Computed values

Task: estimate the DFT-r2SCAN result for Ga3PAsSb [P3m1].
Answer: density of states within about 0.4 eV of the Fermi energy 0.026 states/eV per atom

Task: estimate the DFT-PBE result for a neutral Mo vacancy in D019 Rh3Mo [P6_3/mmc] (supercell size: 24 atoms).
Answer: density of states within about 0.4 eV of the Fermi energy 0.915 states/eV per atom

Task: estimate the AM05 result for the (10-10) surface of WN [P63mc] (5.0 Å film) (remark: doubtful: the cells may differ in a second way, such as a distortion that only some of them made, so their differences needn't come from the stated change).
Answer: density of states within about 0.4 eV of the Fermi energy 0.794 states/eV per atom

Task: estimate the DFT-PBEsol result for Ga replacing Si (11-fold site) in Ni7Si4 [P-6m2] (8.33% Ga substitution) (remark: doubtful: the average over energy may be far from the value at the Fermi level itself, and can even change the other way).
Answer: density of states within about 0.4 eV of the Fermi energy 0.494 states/eV per atom

Q: What does DFT-PBEsol give for Al substituting for Sn in SnGe9 [R3m] (1 in 4)?
A: The density of states within about 0.4 eV of the Fermi energy is 0.089 states/eV per atom.

Task: estimate the DFT (LDA) result for a neutral Al vacancy (next to 8 Al and 4 Mg) in Al3Mg [Cmmm] (supercell size: 32 atoms) (remark: doubtful: the k-mesh, or the interpolation on it, may be too coarse).
Answer: density of states within about 0.4 eV of the Fermi energy 0.397 states/eV per atom

Q: What does DFT-PBEsol give for Ni substituting for Pt (next to 11 Pt and 1 Ti) in TiPt8 [I4/mmm] (6.25% Ni)?
A: The density of states within about 0.4 eV of the Fermi energy is 0.868 states/eV per atom.

Q: What does DFT-PBEsol give for neutral H at an interstitial site in TaTiBa2O6 [P4/mmm] (supercell size: 30 atoms)?
A: The density of states within about 0.4 eV of the Fermi energy is 0.173 states/eV per atom.

Task: estimate the DFT (LDA) result for Ti2Y2GeSi [P4mm].
Answer: density of states within about 0.4 eV of the Fermi energy 1.067 states/eV per atom

Task: estimate the DFT-PBE result for Cl replacing Se in Zr2As3Se [P4mm] (1 of 4 replaced).
Answer: density of states within about 0.4 eV of the Fermi energy 0.281 states/eV per atom

Task: estimate the AM05 result for BiBa2SbS6 [C2/m].
Answer: density of states within about 0.4 eV of the Fermi energy 0.269 states/eV per atom

Task: estimate the revPBE result for a neutral Mo vacancy in AgMo2KC2 [P-6m2] (supercell size: 24 atoms).
Answer: density of states within about 0.4 eV of the Fermi energy 0.586 states/eV per atom

Q: What does DFT-PBEsol give for IrLaSi3 [I4mm]?
A: The density of states within about 0.4 eV of the Fermi energy is 0.320 states/eV per atom.

Task: estimate the DFT (LDA) result for 1T-lithium titanium disulfide.
Answer: density of states within about 0.4 eV of the Fermi energy 0.427 states/eV per atom

Q: What does DFT-PBEsol give for ZnAuTi3Hf [Cm]?
A: The density of states within about 0.4 eV of the Fermi energy is 0.741 states/eV per atom and the mixing enthalpy with respect to C2/m Hf4AuZn and C2/m Ti4AuZn is 16.48 meV atom⁻¹.

Task: estimate the DFT-PBEsol result for V2NbB3 [I4/mmm].
Answer: density of states within about 0.4 eV of the Fermi energy 0.266 states/eV per atom

Task: estimate the DFT-PBEsol result for Ge3C2 [Cm].
Answer: density of states within about 0.4 eV of the Fermi energy 0.194 states/eV per atom

Q: What does DFT-PBE give for a neutral Si vacancy in hexagonal lutetium disilicide (supercell size: 36 atoms)?
A: The density of states within about 0.4 eV of the Fermi energy is 0.447 states/eV per atom.

Task: estimate the DFT-PBEsol result for Ni5Fe2Mn [C222].
Answer: density of states within about 0.4 eV of the Fermi energy 1.096 states/eV per atom, DOS spin polarization near EF -21.97 % and largest local magnetic moment (spin contribution) 2.781 μ_B

Q: What does TPSS give for Au5Sr [P6/mmm]?
A: The density of states within about 0.4 eV of the Fermi energy is 0.365 states/eV per atom.

Task: estimate the DFT-r2SCAN result for covellite copper monosulfide.
Answer: density of states within about 0.4 eV of the Fermi energy 0.319 states/eV per atom

Q: What does DFT-PBEsol give for Mo replacing Bi (site 2 of 4) in Bi2Se [P-3m1] (12.5% Mo substitution) (remark: doubtful: the run may have ended in a false, metastable or unconverged electronic or spin state)?
A: The density of states within about 0.4 eV of the Fermi energy is 0.715 states/eV per atom, the total spin moment ms of the cell is 0.046 μ_B and the largest local magnetic moment (spin contribution) is 0.039 μ_B.

Task: estimate the DFT-PBEsol result for neutral interstitial Ga in InGa2P2Bi [P3m1] (supercell size: 24 atoms).
Answer: density of states within about 0.4 eV of the Fermi energy 0.174 states/eV per atom

Task: estimate the PBE+D3(BJ) result for Sn3TaSe8 [P2/m].
Answer: density of states within about 0.4 eV of the Fermi energy 0.240 states/eV per atom

Q: What does DFT (LDA) give for Nb replacing Zr (site 1 of 2) in Tl2Zr3Mg3 [Amm2] (8.33% Nb substitution)?
A: The density of states within about 0.4 eV of the Fermi energy is 0.699 states/eV per atom.

Q: What does SCAN give for trinickel disulfide [R32] (-3% biaxial strain in the (0001) plane)?
A: The density of states within about 0.4 eV of the Fermi energy is 0.439 states/eV per atom.

Task: estimate the rSCAN result for PbGe2 [P-6m2].
Answer: density of states within about 0.4 eV of the Fermi energy 0.193 states/eV per atom

Q: What does DFT-PBE give for AlGaAsN [Pmm2]?
A: The density of states within about 0.4 eV of the Fermi energy is 0.142 states/eV per atom.

Task: estimate the DFT-PBE result for fcc lead (remark: doubtful).
Answer: density of states within about 0.4 eV of the Fermi energy 0.586 states/eV per atom

Task: estimate the DFT (LDA) result for Ag substituting for Mg (site 2 of 2) in Mg6AlSn [P-6m2] (1 in 18).
Answer: density of states within about 0.4 eV of the Fermi energy 0.426 states/eV per atom

Q: What does PW91 give for neutral O at an interstitial site in platinum [Fm-3m] (supercell size: 27 atoms)?
A: The density of states within about 0.4 eV of the Fermi energy is 1.378 states/eV per atom.

Q: What does r2SCAN+rVV10 give for Ti5ZrN6 [C2/m]?
A: The density of states within about 0.4 eV of the Fermi energy is 0.394 states/eV per atom.